Calculated properties

Mg6WO8 [Fm-3m, cubic]; LDA (VWN); electronic density of states near the Fermi level (within about 0.4 eV): 0.468 states/eV per atom
Ca3La6BC2Sn3 [C2/m, monoclinic]; MS1; electronic density of states near the Fermi level (within about 0.4 eV): 0.436 states/eV per atom
Cr4BC [P4/mbm, tetragonal]; SG4; electronic density of states near the Fermi level (within about 0.4 eV): 0.842 states/eV per atom
Zr4NiPt3Ge4 [Pm, monoclinic], -3% uniaxial strain along [010]; PBEsol; electronic density of states near the Fermi level (within about 0.4 eV): 0.306 states/eV per atom; strain-induced change in total energy: 9.059 meV atom⁻¹; axial stress under uniaxial loading (tensile positive): -5.687 GPa